| Crystal | Space group | Functional | Remark | Static dielectric constant | experiment |
|---|---|---|---|---|---|
| CuCd2AlS4 | I-4, #82 | PBEsol | doubtful | 9.8 | - |
| Mg4SeSTe2 | I-4 | PBEsol | - | 7.7 | - |
| K2MgZrSe4 | P2/m, #10 | PBEsol | doubtful | 32.4 | - |
| Ba3Be3As2PH3 | R3, #146 | PBEsol | - | 14.7 | - |
| ordered Mg0.75Zn0.25Se | P-43m, #215 | PBEsol | - | 8.0 | - |
| ordered Na0.5Li0.5H3Si2O6 | Cc, #9 | PBEsol | - | 5.8 | - |
| rock-salt CsF | Fm-3m, #225 | LDA | - | 8.2 | static permittivity = 8.108 (300 K) |
| Cs2SnF6 | P-3m1, #164 | PBEsol | - | 7.6 | - |
| TiSiC2 | R3m, #160 | PBEsol | doubtful | 21.0 | - |
| BiSbSi2O7 | C2, #5 | PBEsol | - | 18.7 | - |
| Sr2P2O7 | C2/m, #12 | PBEsol | - | 7.9 | Sr2P2O7 (α, Pnma): static permittivity = 7.1 (ceramic, at microwave frequency) |